First-principles data

Crystal	System	Theory	Remark	Result
Σ5 (310)[001] symmetric tilt grain boundary in CsCl-type IrAl	-	r2SCAN + Landauer transport	this method missed its lab check on pure metals' clean boundaries; may not be converged	resistance–area product (RA) 5.28 fΩ m²; mean electron reflectivity 62.5 %; specific Landauer conductance (per unit area) 0.1184 ×10¹⁵ S/m²
the Σ57 (227)[1-10] symmetric tilt grain boundary in fcc Ir	-	r2SCAN + Landauer transport	this method missed its lab check; may include another fault beside the boundary	resistance–area product (RA) 0.433 fΩ m²; mean electron reflectivity 47.0 %; specific Landauer conductance (per unit area) 1.085 ×10¹⁵ S/m²
asymmetric 27.8° grain boundary (2 -8 7)/(-10 4 1) (Σ13) in fcc Cu	-	LAK + Landauer transport	the same calculation in r2SCAN missed its lab check	resistance–area product (RA) 0.179 fΩ m²; mean electron reflectivity seen from the (2 8̄ 7) grain 17.7 %; mean electron reflectivity seen from the (1̄0 4 1) grain 16.5 %; specific Landauer conductance (per unit area) 0.9559 ×10¹⁵ S/m²
the asymmetric 27.8° grain boundary (2 -8 7)/(-10 4 1) (Σ13) in CsCl-type RhAl	-	PBEsol + Landauer transport	the same calculation in r2SCAN missed its lab check on pure metals' clean boundaries; a lower structure may exist; a form of nearly equal energy has another resistance	resistance–area product (RA) 3.41 fΩ m²; mean electron reflectivity seen from the (2 8̄ 7) grain 58.7 %; mean electron reflectivity seen from the (1̄0 4 1) grain 61.4 %; specific Landauer conductance (per unit area) 0.1762 ×10¹⁵ S/m²
Σ3 (111)[1-10] symmetric tilt grain boundary in rock-salt ZrN	-	PBEsol + Landauer transport	the same calculation in r2SCAN missed its lab check on pure metals' clean boundaries	resistance–area product (RA) 0.597 fΩ m²; mean electron reflectivity 41.1 %; specific Landauer conductance (per unit area) 0.6893 ×10¹⁵ S/m²
fcc Rh(111) / melt-quenched Ta₃SiN₂ (≈ 10 Å) / fcc Rh(111) trilayer	lowest-energy of 3 small models, layers bottom-up, close-packed directions parallel, leads aligned	r2SCAN + Landauer transport	this method missed its lab check on sharp joins of pure metals; a learned potential made the glass	resistance–area product (RA) 3.20 fΩ m²; mean electron reflectivity 87.6 %; specific Landauer conductance (per unit area) 0.2742 ×10¹⁵ S/m²
C54 TiSi2(001) / 4 atomic planes of Mo2N (fcc metal with ordered N in half of its octahedral holes)(001) / C54 TiSi2(001) junction	stacked bottom to top, 7:8:7 surface unit cells, max. strain 2%, successive twists of 14° and 14° between close-packed directions, a < b < c setting	r2SCAN + Landauer transport	this method missed its lab check on sharp joins of pure metals; an idealized interface	resistance–area product (RA) 4.21 fΩ m²; mean electron reflectivity 69.1 %; specific Landauer conductance (per unit area) 0.1639 ×10¹⁵ S/m²
hcp Re (202̄3)[12̄10] symmetric tilt boundary	-	r2SCAN + Landauer transport	this method missed its lab check	resistance–area product (RA) 0.933 fΩ m²; mean electron reflectivity 54.2 %; specific Landauer conductance (per unit area) 0.5811 ×10¹⁵ S/m²
bcc-W(110)/Cl/fcc-Cu(111) heterostructure with chlorine at an areal density of 7 atoms/nm²	stack order bottom → top, 14:18 coincidence-lattice match, strained by at most 1.3%, twist angle 6° between consecutive crystals' close-packed rows	r2SCAN + Landauer transport	this method missed its lab check on sharp joins of pure metals; an idealized interface	resistance–area product (RA) 2.91 fΩ m²; average electron reflection coefficient, incident from the bottom W 68.8 %; ⟨R⟩ for electrons impinging from the top Cu lead 77.5 %; specific Landauer conductance (per unit area) 0.2511 ×10¹⁵ S/m²
Σ59 (553)[1-10] symmetric tilt grain boundary in rock-salt TiC	-	PBEsol + Landauer transport	the same calculation in r2SCAN missed its lab check on pure metals' clean boundaries	resistance–area product (RA) 13.3 fΩ m²; mean electron reflectivity 81.3 %; specific Landauer conductance (per unit area) 0.06099 ×10¹⁵ S/m²
contact between (111)-oriented fcc Rh and (010)-oriented MnP-type PtSi	stack order bottom → top, 16:3 coincidence-lattice match, strained by at most 2.2%, twist angle 8° between consecutive crystals' close-packed rows	LAK + Landauer transport	the same calculation in r2SCAN missed its lab check on sharp joins of pure metals; an idealized interface	resistance–area product (RA) 1.78 fΩ m²; average electron reflection coefficient, incident from the bottom Rh 86.0 %; ⟨R⟩ from the top PtSi side 25.1 %; specific Landauer conductance (per unit area) 0.3117 ×10¹⁵ S/m²
Σ13 (001) twist grain boundary in fcc Rh	-	LAK + Landauer transport	the same calculation in r2SCAN missed its lab check	resistance–area product (RA) 0.379 fΩ m²; mean electron reflectivity 47.6 %; specific Landauer conductance (per unit area) 1.256 ×10¹⁵ S/m²
hcp Ti (112̄1)[11̄00] symmetric tilt boundary	-	LAK + Landauer transport	the same calculation in r2SCAN missed its lab check; a lower structure may exist	resistance–area product (RA) 2.55 fΩ m²; mean electron reflectivity 60.3 %; specific Landauer conductance (per unit area) 0.2359 ×10¹⁵ S/m²
the bcc Mo(110) / 15 atomic planes of N-terminated rock-salt TiN(111) / bcc Mo(110) junction	listed from the bottom up, matched at 10:9:10 surface cells, strained by up to 0.9%, close-packed rows parallel	r2SCAN + Landauer transport	this method missed its lab check on sharp joins of pure metals; an idealized interface	resistance–area product (RA) 2.23 fΩ m²; mean electron reflectivity 71.9 %; specific Landauer conductance (per unit area) 0.3219 ×10¹⁵ S/m²
the L12 Al3Sc(111) / 15 O atoms per nm² / L12 Al3Sc(111) junction	listed from the bottom up, close-packed rows parallel, the two leads twinned	LAK + Landauer transport	the same calculation in r2SCAN missed its lab check on sharp joins of pure metals; an idealized interface; a lower structure may exist	resistance–area product (RA) 63.3 fΩ m²; mean electron reflectivity 97.2 %; specific Landauer conductance (per unit area) 0.01534 ×10¹⁵ S/m²
the C11b MoSi2(110) / 1 atomic plane of rock-salt TiN(001) / C11b MoSi2(110) junction	listed from the bottom up, matched at 6:12:6 surface cells, strained by up to 2.5%, each crystal's close-packed rows turned from the last one's by 3° then 3°	PBEsol + Landauer transport	the same calculation in r2SCAN missed its lab check on sharp joins of pure metals; an idealized interface; a layer is distorted or partly rebuilt; sensitive to the cell, as the crystal has few channels	resistance–area product (RA) 13.5 fΩ m²; mean electron reflectivity 61.5 %; specific Landauer conductance (per unit area) 0.04557 ×10¹⁵ S/m²
the C54 TiSi2(001) / about 5 Å of melt-quenched TaN / C54 TiSi2(001) junction	the lowest in energy of 3 small samples, listed from the bottom up, close-packed rows parallel, with a the shortest axis and c the longest	r2SCAN + Landauer transport	this method missed its lab check on sharp joins of pure metals; a learned potential made the glass; the film is partly ordered; the film has reacted with the leads	resistance–area product (RA) 4.24 fΩ m²; mean electron reflectivity 69.6 %; specific Landauer conductance (per unit area) 0.1640 ×10¹⁵ S/m²
Σ19 (116)[1-10] symmetric tilt grain boundary in CsCl-type RuAl	-	r2SCAN + Landauer transport	this method missed its lab check on pure metals' clean boundaries; its magnetic state is unsure; may not be converged	resistance–area product (RA) 0.700 fΩ m²; mean electron reflectivity 47.5 %; specific Landauer conductance (per unit area) 0.6779 ×10¹⁵ S/m²
asymmetric 52.2° grain boundary (5 -11 3)/(-5 -9 7) (Σ31) in bcc Mo	-	LAK + Landauer transport	the same calculation in r2SCAN missed its lab check	resistance–area product (RA) 0.966 fΩ m²; mean electron reflectivity seen from the (5 1̄1 3) grain 53.0 %; mean electron reflectivity seen from the (5̄ 9̄ 7) grain 52.4 %; specific Landauer conductance (per unit area) 0.5457 ×10¹⁵ S/m²
CsCl-type NiAl(110) / about 10 Å of melt-quenched Ta2N / CsCl-type NiAl(110) junction	lowest-E of 3 small models, layers in order from the bottom up, parallel close-packed rows	LAK + Landauer transport	the same calculation in r2SCAN missed its lab check on sharp joins of pure metals; a learned potential made the glass; the film is partly ordered	resistance–area product (RA) 3.60 fΩ m²; mean electron reflectivity 78.6 %; specific Landauer conductance (per unit area) 0.2186 ×10¹⁵ S/m²
Σ5 (201) twin boundary in B20 CoSi	-	PBEsol + Landauer transport	the same calculation in r2SCAN missed its lab check on pure metals' clean boundaries; sensitive to the cell, as the crystal has few channels; its magnetic state is unsure	resistance–area product (RA) 36.5 fΩ m²; mean electron reflectivity 73.3 %; specific Landauer conductance (per unit area) 0.02005 ×10¹⁵ S/m²
bcc Mo(110) / D022 Al3Ta(112) junction	stacking listed from the bottom, 12:3 coincidence supercell, up to 1% strain, close-packed rows aligned	r2SCAN + Landauer transport	this method missed its lab check on sharp joins of pure metals; an idealized interface; sensitive to the cell, as the crystal has few channels	resistance–area product (RA) 7.16 fΩ m²; average electron reflection coefficient, incident from the bottom Mo 92.5 %; ⟨R⟩ from the top Al₃Ta side 33.8 %; specific Landauer conductance (per unit area) 0.08812 ×10¹⁵ S/m²
bcc W(110) / 4 atomic planes of hcp Ti(0001) / hcp Ru(0001) junction	stacking sequence from the bottom, 10:9:12 surface-cell match, coherency strain at most 3.8%, relative azimuthal rotation of close-packed rows between neighbours 0° then 29°	PBEsol with spin–orbit coupling + Landauer transport	the same calculation in r2SCAN missed its lab check on sharp joins of pure metals; an idealized interface	resistance–area product (RA) 3.27 fΩ m²; average electron reflection coefficient, incident from the bottom W 67.6 %; ⟨R⟩ for electrons impinging from the top Ru lead 86.2 %; specific Landauer conductance (per unit area) 0.2350 ×10¹⁵ S/m²
the fcc Cu(111) / B20 PdAl(001) junction	listed from the bottom up, matched at 17:4 surface cells, strained by up to 1.7%, each crystal's close-packed rows turned from the last one's by 5°	PBEsol + Landauer transport	the same calculation in r2SCAN missed its lab check on sharp joins of pure metals; an idealized interface	resistance–area product (RA) 2.56 fΩ m²; average electron reflection coefficient, incident from the bottom Cu 79.0 %; ⟨R⟩ from the top PdAl side 40.6 %; specific Landauer conductance (per unit area) 0.2340 ×10¹⁵ S/m²